DFT results

Formula  Symmetry  Case  Functional  Remark  Result
hcp cobalt  -  interstitial fluorine (F_i) diffusion, path: the lowest for long-range travel  RPBE  -  barrier height for migration 0.37 eV
diffusion of the Al self-interstitial in bulk CsCl-type RuAl  -  -  r2SCAN  not checked against measurements; the defect's lowest form includes an antisite, and might come apart; a path might leave an antisite behind  migration energy (Em) 0.53 eV
PtAl  P213, no. 198  complex of one Pt atom on an Al site and one Al vacancy  r2SCAN  this method missed its lab check on diffusion in compounds  barrier height for migration 1.23 eV; activation enthalpy of diffusion, ΔHf + ΔHm, at stoichiometry and 300 °C 4.09 eV
TaC (tantalum monocarbide)  Fm-3m, no. 225  interstitial titanium (Ti_i) diffusion  optB86b-vdW on r²SCAN geometries  not checked against measurements  Em (3D) 0.64 eV; transition-state solution energy of Ti, highest saddle, vs. elemental bulk Ti 9.41 eV
Al3Hf  I4/mmm, no. 139  paired Al and Hf vacancies, D022 structure  RPBE  the same calculation in r2SCAN missed its lab check on diffusion in compounds; a lower path may exist  migration energy Em (∥ c) 2.15 eV; Q∥c (formation plus migration), stoichiometric crystal at 300 °C 5.59 eV
Ti2N (dititanium nitride)  P42/mnm, no. 136  tin diffusing by the vacancy mechanism, on Ti's site, paired with a vacancy of Ti  PBEsol on r²SCAN geometries  not checked against measurements; activation energies built on it missed their lab check  energy barrier for migration parallel to [001] 2.65 eV; Em (3D), upper bound 3.09 eV; E_saddle,max (solute hops) − E_min (solute–vacancy pair) 2.43 eV
beta-gallia  C2/m, no. 12  interstitial nitrogen (N_i) diffusion, path: the lowest for long-range travel along one line, charge +3  PBEsol  not checked against measurements  barrier height for migration 0.61 eV
Si_ad on Si-terminated IrSi(011) (MnP type)  -  ideal cut, lowest-energy termination  r2SCAN  this method missed its lab check on pure metals' adatoms; the perfect crystal would probably distort at 0 K; the crystal distorts easily, so it may depend on the cell  barrier height for migration along the [100] direction 1.44 eV; diffusion barrier Em perpendicular to [100] 0.49 eV
wurtzite zinc(II) oxide  -  interstitial magnesium (Mg_i) diffusion, path: the lowest for long-range travel within one plane, charge +2  r2SCAN  not checked against measurements  barrier height for migration 0.91 eV
Al adatom on Al-terminated L12 Al3Sc(110)  -  ideal cut, lowest-energy termination  r2SCAN  this method missed its lab check on pure metals' adatoms  barrier height for migration along the [001] direction 1.07 eV; activation energy for diffusion along [001] (formation + migration), stoichiometric crystal at 300 °C 1.28 eV; diffusion barrier Em perpendicular to [001] 0.78 eV; Arrhenius activation energy for diffusion (formation + migration) at right angles to [001], stoichiometric material at 300 °C 0.99 eV
RhAl (rhodium aluminide)  Pm-3m, no. 221  paired Rh and Al vacancies  r2SCAN  this method missed its lab check on diffusion in compounds  barrier height for migration 2.08 eV; activation enthalpy of diffusion, ΔHf + ΔHm, at stoichiometry and 300 °C 3.98 eV; Em relative to the lowest metastable minimum on the path 1.90 eV
diffusion of the Si self-interstitial along the coincidence interface of C54 TiSi2(001) with Ru(0001)  -  matched at 1:3 surface cells, rotated by 29.9°, Ru strained by 2% and 1.4%, with a the shortest axis and c the longest  RPBE  the same calculation in r2SCAN missed its lab check; an idealized interface  migration activation energy Ea,m parallel to [110] 0.12 eV; Ea for in-plane migration perpendicular to [110] 0.12 eV; minimum migration barrier over directions, relative to the bulk value 0.03 eV; migration barrier in the easiest direction minus the bulk's, plus the segregation energy -0.33 eV
W2N  I41/amd  Al migration by the interstitial mechanism  optB86b-vdW on r²SCAN geometries  not checked against measurements; the host's order may not be its lowest; a lower, wholly distorted structure isn't counted  Em (3D) 1.15 eV; transition-state solution energy of Al, highest saddle, vs. elemental bulk Al 7.25 eV; E_int − E_min, with E_int for the true interstitial and E_min for the lowest-energy form, on a host site 0.16 eV; activation energy for migration as a true interstitial, with no stop on a host atom's site 0.99 eV
single Al adatom on the La-terminated (100) surface of C15-Al2La  -  ideal cut, lowest-energy termination  RPBE  the same calculation in r2SCAN missed its lab check on pure metals' adatoms; uses lower magnetic states in which it wasn't relaxed; this ideal face wouldn't be stable in equilibrium  energy barrier to surface migration in the slower of two mutually perpendicular directions 0.93 eV; migration energy along the faster of two perpendicular surface directions 0.59 eV
the Zr vacancy on Al/Zr-terminated L12 Zr3Al(111)  -  ideal cut  RPBE  the same calculation in r2SCAN missed its lab check on pure metals' adatoms  barrier height for migration 0.82 eV; effective diffusion barrier, formation energy plus migration barrier, stoichiometric crystal at 300 °C 1.62 eV
silicon adatom on the silicon-terminated (021) face of C49-phase HfSi2  -  ideal cut  RPBE  the same calculation in r2SCAN missed its lab check on pure metals' adatoms; a lower path may exist; another, rearranged cut of this plane is lower; this ideal face wouldn't be stable in equilibrium  diffusion barrier Em perpendicular to [100] 1.26 eV